Calculated properties

| Formula | Case | Method | Remark | Result |
|---|---|---|---|---|
| fluorinated anatase TiO₂ (101), terminal F density 5.2 nm⁻², bridging F density 5.2 nm⁻² | surface F atom (bonded to Si of the adsorbate; 1.3 Å above the adsorbate-free surface's top heavy atom) beside reacted SiH2I2 (split into FH2ISi (with F from the slab, with no bond to the surface) and I (on Ti)), adsorbed at an areal density of 0.86/nm² | r²SCAN+rVV10 | other products may be lower | F(surface)-Si(adsorbate) bond distance 1.59 Å |
| Si0.5Ge0.5(100)-(2×1), with one Cl on each dimer atom | F atom (bonded to Si of the surface) of reacted NF3 (split into FN (on Ge and Si), F (on Si) and F (on Ge)), coverage 0.82 per nm² | r²SCAN+rVV10 | one random arrangement of the alloy; other products may be lower | F–Si bond length to the surface 1.63 Å; vertical distance above the highest heavy atom of the adsorbate-free surface -2.3 Å |